DFT results

r2SCAN with half a core hole predicts that an O atom (neighbours Zn at 1.95 Å (which has 4 O), Zn at 2.03 Å (4 O), Zn at 2.16 Å (4 O), In at 2.25 Å (6 O)) in a-In-Zn-O (cation ratio In:Zn = 1:5) (pristine structure from quench run 3, 1 eV line broadening, absolute energy scale set by the measured peak of ZnO) (remark: not checked against measurements; a learned potential made the glass) has an O K-edge absorption intensity at the top of peak 1 of 3 (as a cross section) of 1.05 Mb, a σ_peak (O K-edge, 2nd of 3 peaks) of 1.21 Mb and an O K-edge absorption cross section at the 3rd of 3 peaks of 0.52 Mb.